Calculated properties

Within r²SCAN, V(Ga)⁰ in Sc₂GaAlN₄ (I-4, #82) (simulation box of 32 atoms) is found to have a largest atomic spin magnetic moment of 0.182 μB.

The (100) surface of VNbO4 (Imm2) (8.0 Å film) was studied in PBEsol, where its largest atomic spin magnetic moment equals 1.735 μB.

Within PBE, TiVO₄(100) (Cmmm, #65) (6.4 Å thick film) is found to have a largest atomic spin magnetic moment of 0.940 μB.

RhCuF8 (Imm2) was studied in HSE06, where its largest atomic spin magnetic moment equals 0.992 μB.

TaTiO₄(010) (Cmmm, #65) (3.4 Å thick film) was studied in vdW-DF-C09, where its largest atomic spin magnetic moment equals 1.012 μB.

Within r²SCAN, V(Al)⁰ (site 4 of 4) in InGaAl₂N₄ (Cm, #8) (simulation box of 32 atoms) is found to have a largest atomic spin magnetic moment of 0.565 μB.

Zn(S)⁰ in Zn₂SSe (P-4m2, #115) (simulation box of 32 atoms) was studied in PBEsol, where its largest atomic spin magnetic moment equals 0.252 μB.

When MnTiO3 (R-3) is measured, the ordered moment is 4.55 μB (trigonal, for Mn, 4.2 K). Within LDA, pyrophanite (MnTiO₃) (R-3, #148) is found to have a largest atomic spin magnetic moment of 4.571 μB.